At the r²SCAN+rVV10 level, one CO2 molecule in non-crystalline GeSe2 (site of lowest insertion energy in one supercell, nearest atom of the unperturbed glass 2.96 Å from its center, tightest contact O–Se 3.05 Å, thermal motion neglected) (remark: a learned potential made the glass) shows a harmonic wavenumber of the guest with the glass held still (7th highest mode) of 60 cm-1, a harmonic wavenumber of the guest with the glass held still (8th highest mode) of 60 cm-1 and a harmonic wavenumber of the guest with the glass held still (9th highest mode) of 40 cm-1.

At the r²SCAN+rVV10 level, one CO2 molecule in boron-doped amorphous silica (4 B per 15 Si, Si30B8O72 supercell) (at one cell's bottleneck, in a ring of 9 Si, 1 B and 10 O atoms, centred 1.81 Å from the nearest atom of the undisturbed glass, closest contact C to O 2.49 Å, at the transition state) (remark: the glass is a bond-switching model) shows a harmonic wavenumber of the guest with the glass held still (highest mode) of 2410 cm-1, a harmonic wavenumber of the guest with the glass held still (2nd highest mode) of 1350 cm-1, a harmonic wavenumber of the guest with the glass held still (3rd highest mode) of 630 cm-1, a harmonic wavenumber of the guest with the glass held still (4th highest mode) of 620 cm-1, a harmonic wavenumber of the guest with the glass held still (5th highest mode) of 250 cm-1 and a harmonic wavenumber of the guest with the glass held still (6th highest mode) of 210 cm-1.

According to r²SCAN+rVV10, one Ne atom in non-crystalline MgAl2O4 (site of lowest insertion energy in one supercell, nearest atom of the unperturbed glass 2.49 Å from its center, tightest contact Ne–Mg 2.50 Å, thermal motion neglected) (remark: a learned potential made the glass) has a harmonic wavenumber of the guest with the glass held still (highest mode) of 200 cm-1, a harmonic wavenumber of the guest with the glass held still (2nd highest mode) of 120 cm-1 and a harmonic wavenumber of the guest with the glass held still (3rd highest mode) of 110 cm-1.